Computed values

We ran LAK on r²SCAN geometries on an In atom (bonded to 5 O; to 6 O without the defect; 2.50 Å from the defect) at an O vacancy holding one H (charge +1; as H on metal; the missing O was bonded to 1 In and 2 Ga; nearest metals Ga at 1.6 Å, Ga at 2.0 Å, In at 2.5 Å, Ga at 3.3 Å and Ga at 3.6 Å) in non-crystalline In-Ga oxide of metal composition In:Ga = 1:5 (remark: such values missed their lab check, which had only other elements; a learned potential made the glass; the sign means little, as η is near 1) and found that its ¹¹⁵In nuclear quadrupole coupling constant (C_Q) is -281 MHz. When an Al atom occupying a Zr lattice site complexed with a Ta atom occupying a Zr lattice site in baddeleyite (zirconia) (charge +1, spin 1/2, about C1 symmetry, nucleus: Zr with 7 O at 2.04 to 2.31 Å, 2.31 Å from the atom with the most spin) is calculated with PBEsol on HSE06 geometries (remark: a lower, rearranged state exists), the ⁹¹Zr quadrupole coupling constant C_Q is -33.1 MHz and the net spin within the atom's Voronoi cell is -0.012 electrons.